## V5Ga (Cmmm)
r²SCAN results
computed band gap E$_g$: 0.00 eV